DFT results

- Si-Cl bond scission (SiO2 with Cl residue, cluster model: Si(OSiH3)3-Cl, etchant: HF2⁻, solvent: water), 3 additional explicit water molecules, 1 M etchant, direct pathway without an adduct, not the lowest path found: ωB97M-V/SMD//B3LYP-D4 (remark: this method missed its lab check) activation free energy at 25 °C (largest rise from the reactants or any earlier minimum) 48.4 kJ/mol
- baddeleyite (zirconia), Cr_Zr defect, overall spin moment 2 μB when the defect charge is 0, 3 μB when it is -1: r²SCAN (remark: such barriers missed their lab check, and real ones can be far lower) classical activation energy for electron capture at charge 0, from the CC diagram 0.74 eV, Marcus barrier for electron capture in charge state 0 0.91 eV
- 3C-gallium phosphide, O_P defect, minimum-energy configuration at every charge state: HSE (remark: not checked against measurements) trace of the relaxation volume tensor for q = +1, E_F at the VBM -9.9 Å³, ΔV_rel (q = +1, E_F = E_C) -13.1 Å³, ∂E^f/∂ε_biax, (001) plane, tensile ε > 0, q = +1, E_F = VBM 62 meV/%, minimum ∂E_form/∂ε over orientations, uniaxial tension along [110] with lateral relaxation, charge state +1, Fermi level at E_v -4 meV/%, upper limit over orientations of the formation energy vs. tensile strain slope, uniaxial stress along [110], charge +1, Fermi energy at the valence band edge 64 meV/%
- fcc nickel, Ni vacancy diffusion, path: a nearest-neighbour hop: GGA-PBEsol diffusion energy barrier 1.21 eV
- Hf0.5Zr0.5O2 with the monoclinic P21/c structure, Y acceptors on 6.25% of the cation sublattice, O-site vacancies (1.56%) providing charge compensation, lattice-matched to the polar phase's (001) plane under +1% biaxial strain, own minimum-energy orientation, cation disorder from a single Hf15Zr15Y2O63 SQS: r²SCAN (remark: not checked against measurements) shortest lattice parameter of the pseudocubic cell 5.117 Å, intermediate pseudocubic lattice constant 5.285 Å, longest pseudocubic lattice parameter 5.331 Å
- gas-phase bond fission of SnF2(OH) yielding SnF(OH) + F: r2SCAN-D4//ωB97X-D3(BJ) (remark: not checked against measurements) bond dissociation energy (BDE) at 0 K 2.90 eV
- amorphous SiO2 with 4.1×10¹⁴ OH/cm², reaction O-H* + HfCl4 → O-HfCl3* + HCl at a full inhibitor layer of butylphosphonic acid (bound by BuPO3H2 + OH* → PC4H10O3* + H2O; 3.4 per nm²), less one molecule per cell,, 1.45 nm² surface unit cell, gas-phase pressure of 10 Pa: transition-state theory on HSE06-D3(BJ)//r2SCAN+rVV10 (remark: not checked against measurements; one patch of a glass that a learned potential made; the slab has a lower form; with estimated vibrations) log10 of the first-order rate constant for reaction of the adsorbed species, in s⁻¹, at 250 °C 1.4
- a-Si3N4 surface bearing 4.3 NH2 groups and 4.3 NH groups per nm², reaction CoCp(CO)2 → Co(C5H5)(CO)* + CO (CoCp(CO)2 = dicarbonyl(cyclopentadienyl)cobalt), 1.16 nm² supercell: rev-vdW-DF2//r2SCAN+rVV10 (remark: not checked against measurements; its edge-sharing tetrahedra may be unusually reactive; one patch of a glass that a learned potential made; the slab has a lower form) ΔE_r for forming the adsorbed products from the non-interacting reactants 0.62 eV, reaction energy including product desorption, relative to the separated reactants 0.89 eV, byproduct desorption energy, E_des 0.27 eV
- a-Ta2O5 surface at a coverage of 4.7 OH/nm², band of the bend of OH bonded to two Ta (the higher in wavenumber of 2 such; one mode per cell), cell area 1.3 nm²: r2SCAN+rVV10 (remark: not checked against measurements; one small patch, and a learned potential made the glass) infrared band strength per cell for out-of-plane polarisation 6.1 km/mol
- amorphous phase of In-Ga-Zn-O with 2:2:1 cation stoichiometry, O atom (of a hydroxyl; neighbours In at 2.17 Å (which has 6 O), In at 2.26 Å (5 O), In at 2.46 Å (6 O); H at 0.988 Å; 0.99 Å from the defect) at interstitial H (charge -1; as a hydroxyl; nearest metals Zn at 2.5 Å, In at 2.6 Å, In at 2.6 Å, Zn at 2.9 Å and Ga at 3.0 Å): LAK on r2SCAN geometries (remark: such values missed their lab check; a learned potential made the glass; metals trap two of the electrons, and in HSE06 such forms are almost never as stable as charge +1; includes a lasting rearrangement of the glass) ¹⁷O quadrupolar coupling constant C_Q -5.91 MHz, electric field gradient asymmetry parameter 0.67
- (2×2)-O_hcp/Ru(0001) at θ_O = 0.25, F atom (bonded to 2 Ru of the surface) of reacted hexafluorobutadiene (split into F (on Ru) and C4F5 (on O and Ru)), surface coverage 0.99 nm⁻²: PBEsol ΔSCF on r2SCAN+rVV10 geometries (remark: not checked against measurements; other products may be lower) F 1s core-electron binding energy (CEBE) shift vs. isolated C4F6 (F attached to C, 1.31 Å from the adjacent heavy atom), with the work function of the surface without adsorbate added -6.41 eV
- gas-phase dissociative ionization e⁻ + SiCpF2 → SiCpF + F⁺ + 2 e⁻: PBE0-D3(BJ)//ωB97X-D3(BJ) (remark: not checked against measurements) E_th (thermochemical, 0 K) 21.68 eV
- LiRuGa2 [Fm-3m]: r2SCAN + Boltzmann transport with electron-phonon scattering (remark: this method missed its lab check on Hall coefficients for a constant mean free path) ordinary R_H (295 K, B → 0) 0.520 ×10⁻¹⁰ m³/C, Hall mobility limited by electron-phonon scattering at T = 295 K 2.2 cm² V⁻¹ s⁻¹
- Al2O3/In0.5Ga0.5As(001) with the substrate ending in a cation plane, Al atom (bonded to 4 O at 1.75 to 1.86 Å; 1.1 Å into the amorphous Al2O3 from the interface) in a stack: PBEsol ΔSCF on HSE06 geometries (remark: atoms' shifts narrowly missed their lab check; one small model of the interface; the alloy is an ordered stand-in; the frozen core made Al's shifts 12% off in test molecules) Al 2p core-level shift with respect to the mean binding energy in the a-Al2O3 interior -0.12 eV, initial-state shift ΔE_B of the Al 2p level relative to its mean in the interior of the amorphous Al2O3 0.12 eV, final-state term of ΔE_B(Al 2p) relative to the mean line inside the a-Al2O3 -0.24 eV
- wurtzite aluminum nitride [P6_3mc], As_Al defect, charge q = 0, n_def = 1×10²⁰ cm⁻³: HSE06 (partly with r2SCAN force constants) + T-matrix and Boltzmann transport (remark: the same calculation in r2SCAN missed its lab check) avg. phonon-defect scattering rate (ΔIFC only, f = 2 THz) 2.1 ns⁻¹, avg. phonon-defect scattering rate (ΔIFC only, f = 3 THz) 19 ns⁻¹, avg. phonon-defect scattering rate (ΔIFC only, f = 4 THz) 140 ns⁻¹, avg. phonon-defect scattering rate (ΔIFC only, f = 6 THz) 120 ns⁻¹, avg. phonon-defect scattering rate (ΔIFC only, f = 8 THz) 98 ns⁻¹, avg. phonon-defect scattering rate (ΔIFC only, f = 12 THz) 88 ns⁻¹
- cubic zinc telluride [F-43m], P_Zn defect: HSE highest thermodynamically stable charge state 1 e, lower limit of the stable charge states -3 e
- m-hafnium oxide, B_i defect, net spin moment: 1 μB for charge -2, 0 μB for charge -3, metastable defect configuration for charge -2: DD-r2SCAN (remark: one charge is never the lowest (negative U); the host also self-traps holes; such values missed their lab check) full width at half maximum of the emission band at 0 K for hole capture at charge -3 0.48 eV
- amorphous InGaZnO4 of low density (5.24 g/cm³), O atom (bonded to 2 In, 1 Ga and 1 Zn; 3.52 Å from the defect) at interstitial H (charge +1; as a hydroxyl; nearest metals Ga at 2.4 Å, Zn at 2.4 Å, In at 3.1 Å, Ga at 3.3 Å and Ga at 3.3 Å): HSE06 on r2SCAN geometries (remark: such values missed their lab check; a learned potential made the glass) ¹⁷O quadrupolar coupling constant C_Q 2.98 MHz
- wurtzite AlN with 33.3% Dy on the cation sublattice, σ = 0, monodomain, single SQS configuration, Al32Dy16N48: r²SCAN (remark: the same calculation in r2SCAN+rVV10 missed its lab check) d33 14.7 pm/V, d31 -6.5 pm/V, d15 -5.2 pm/V, d33,f of a substrate-clamped film along the c axis 8.07 pm/V
- amorphous Al2O3 with 7.2×10¹⁴ OH/cm², reaction OH* + HCOOH → O2CH* + H2O, 1.11 nm² surface unit cell, gas-phase pressure of 10 Pa: transition-state theory on HSE06-D3(BJ)//r2SCAN+rVV10 (remark: r2SCAN+rVV10 missed its lab check on sticking probabilities; includes a surface proton's move; one patch of a glass that a learned potential made; other bonds change too; the slab has a lower form; with estimated vibrations) log10(net TOF / s⁻¹) at 150 °C, without competing reactions 3.6, log10(net TOF / s⁻¹) at 250 °C, without competing reactions 4.2, log10(net TOF / s⁻¹) at 350 °C, without competing reactions 4.1, log10(net TOF / s⁻¹) at 450 °C, without competing reactions 3.9
- neutral Li atom interacting with a neutral In atom in vacuum, lowest-energy state found, μ > 0 for In(δ+) polarity: scalar-relativistic r2SCAN dipole moment at R = 0.8 Å -2.87 D, dipole moment at R = 0.9 Å -2.46 D, dipole moment at R = 1 Å -2.22 D, dipole moment at R = 1.1 Å -2.09 D, dipole moment at R = 1.2 Å -2.02 D, dipole moment at R = 1.3 Å -1.99 D
- Ni at the coincidence-lattice interface between Cu(111) and Si-terminated 3C-SiC(111), Γ = 1/0.72 atoms/nm², 13:9 interface supercell, twisted by 13.9°, SiC lattice strained -1.4% and -1.4%: RPBE (remark: not checked against measurements; an idealized interface, with no sites tried inside the SiC) ΔE_seg for the most stable segregation site, bulk Cu substitutional reference (negative = attractive) -0.15 eV
- the gas-phase dissociation ZnEt(OiPr)⁻ → Zn(OiPr)⁻ + C2H5: ωB97M-V//ωB97X-D3(BJ) (remark: not checked against measurements; the ion is at best metastable) dissociation energy at 0 K 1.12 eV
- organosilicate glass (SiCOH) with CH3/Si = 2/3 (Si27C18O45H54 model), one triplet O2 molecule, deepest energy well in a single cell, centered 2.67 Å from the closest atom of the undisturbed matrix, with a closest contact of 2.61 Å between O and H: r2SCAN on r2SCAN+rVV10 geometries (remark: not checked against measurements; the glass is a bond-switching model; the search can miss sites where the gas takes an electron or reacts) solution energy (relative to the free gas, negative if bound) -0.07 eV
- gaseous bis(acetylacetonato)platinum (Pt(acac)2), C atom (bonded to H and 2 C; one of 2 alike), isolated molecule: r2SCAN on r2SCAN+rVV10 geometries ground-state QTAIM charge of C 0.05 e, C Bader charge (core-hole state, incl. hole charge) -1.27 e
- SiGe (F-43m) with C on 1.56% of the Ge sites (3.7×10²⁰ cm⁻³), ordered alloy, periodic array of neutral dopants, at the undoped r2SCAN lattice, no spin-orbit coupling: r²SCAN (remark: the same calculation in HSE06 missed its lab check; other states lie between the host-like edges) calculated change in E_g with doping (host-like valence edge to host-like conduction edge) -0.020 eV
- 4H-silicon carbide [P6_3mc], Zn_C defect, 4H structure, hexagonal C lattice site, charge-neutral, spin moment 2 μ_B per defect, 1×10²⁰ defects per cm³: PBEsol (partly with r2SCAN force constants) + T-matrix and Boltzmann transport (remark: the same calculation in r2SCAN missed its lab check; leaves out scattering by the defect's spin or reorientation; from a small supercell, whose images affect the defect strongly; sensitive to a small gap between the defect's levels) avg. phonon-defect scattering rate (ΔIFC only, f = 2 THz) 2.1 ns⁻¹, avg. phonon-defect scattering rate (ΔIFC only, f = 3 THz) 15 ns⁻¹, avg. phonon-defect scattering rate (ΔIFC only, f = 4 THz) 94 ns⁻¹, avg. phonon-defect scattering rate (ΔIFC only, f = 6 THz) 340 ns⁻¹, avg. phonon-defect scattering rate (ΔIFC only, f = 8 THz) 200 ns⁻¹, avg. phonon-defect scattering rate (ΔIFC only, f = 12 THz) 140 ns⁻¹
- the reaction SiBrI3* → SiBrI2* + I* on Si-terminated NbSi2(10-12): RPBE//rev-vdW-DF2 (remark: it probably has a faster way to split) transition-state energy referenced to the vapour-phase reactant 0.34 eV
- one Sc atom on defect-free freestanding single-layer 1H-MoSe2: r2SCAN+rVV10 (remark: this method missed its lab check; a lower state that displaces an atom of the sheet isn't counted) depth of the deepest binding site below the free-atom energy (positive if bound) 2.00 eV, formation energy at the most stable site, referenced to bulk Sc 2.19 eV
- gaseous CuC10H17N2 in the saturated vapor over solid Cu2(C10H17N2)2 (C10H17N2 has SMILES CC1(C)CC2CC(C)(C)[N-]C2=N1), molecular crystal, space group Pbca, 4 formula units per primitive cell: r2SCAN-D4//rev-vdW-DF2 (remark: the same calculation in rev-vdW-DF2 missed its lab check on differences between like compounds; melting and decomposition are ignored; this method overstates metal-organics' vapor pressures, on average over tenfold) mol. frac. at temp. where VP is 1 Torr 2.3e-23
- amorphous phase of In-Ga-Zn-O with 1:4:1 cation stoichiometry, Zn atom (bonded to 4 O; 2.53 Å from the defect) at interstitial H (charge -1; as a hydroxyl; nearest metals Ga at 2.4 Å, Zn at 2.5 Å, Zn at 2.5 Å, Ga at 2.8 Å and In at 3.0 Å): HSE06 on r2SCAN geometries (remark: such values missed their lab check; a learned potential made the glass; it may ionize in a larger cell; metals trap two of the electrons, and in HSE06 such forms are almost never as stable as charge +1) ⁶⁷Zn quadrupole coupling constant (C_Q) 39.7 MHz
- CH2CH2I* → CH2CHI* + H* on Ir(111): optB88-vdW//rev-vdW-DF2 (remark: not checked against measurements) reaction energy with each species adsorbed separately 0.13 eV